| Compound | Space group | Theory | Theoretical band gap [eV] | experimental value |
|---|---|---|---|---|
| LiGaS2 (lithium gallium sulfide) | I-42d, #122 | HSE06 | 4.22 | LiGaS2 (Pna21): band gap = 4.15 eV |
| K2 O4 Sc1 Y1 | P2/c, #13 | r2SCAN | 4.32 | - |
| NaScZr2N4 | R-3m | DD-r2SCANH with spin-orbit coupling | 2.50 | - |
| Br2 Ca2 P2 Th1 | R-3m, #166 | HSE06 | 1.72 | - |
| Hf1 N4 Na1 Zr2 | Cmmm, #65 | r2SCAN | 0.00 | - |
| O7 Tl2 U2 | C2/m, #12 | HSE06 | 3.14 | - |
| As1 Rh1 Sb1 | P21/c, #14 | r2SCAN | 0.41 | band gap = 0.4 eV (ceramic, 300 to 500 K, thermal gap, approximate, resistivity vs temperature) |
| Cd2B2O5 (cadmium pyroborate) | P-1, #2 | HSE06 | 4.41 | - |
| Cu1 S2 Zn1 | P-3m1, #164 | HSE06 | 0.00 | - |
| Sr2(CN2)Cl2 | C2/m | HSE06 | 5.46 | - |
| Al1 F6 Lu1 | Fm-3m, #225 | r2SCAN | 7.52 | - |
| Nb5B8F2 | P-3m1 | r2SCAN | 0.00 | - |